DFT results

* HfNiGe (P2<sub>1</sub>/m): PET-OMat-S (machine-learned potential) lowest optical phonon at the zone centre (negative if imaginary) 55.59 cm⁻¹
* LuFeGa5 (P4/mmm): PET-OMat-S (machine-learned potential) lowest optical phonon at the zone centre (negative if imaginary) 83.68 cm⁻¹
* TaPd (P4/mmm): PBEsol lowest optical phonon at the zone centre (negative if imaginary) 130.1 cm⁻¹
* Ru<sub>2</sub>CoSi (F-43m): PBEsol lowest optical phonon at the zone centre (negative if imaginary) 174.5 cm⁻¹
* Lu<sub>4</sub>NO<sub>3</sub> (Pm-3m): SevenNet-l3i5 (machine-learned potential) lowest optical phonon at the zone centre (negative if imaginary) 110.3 cm⁻¹
* Ta<sub>2</sub>Co<sub>3</sub>Ag<sub>2</sub> (R3m): MACE-MPA-0 (machine-learned potential) lowest optical phonon at the zone centre (negative if imaginary) 28.35 cm⁻¹
* Lu<sub>2</sub>C<sub>2</sub>N<sub>4</sub>O (C2/c): MACE-MPA-0 (machine-learned potential) lowest optical phonon at the zone centre (negative if imaginary) 58.65 cm⁻¹
* Zn2PbSe4 (I-42m): SevenNet-0 (machine-learned potential) lowest optical phonon at the zone centre (negative if imaginary) 58.90 cm⁻¹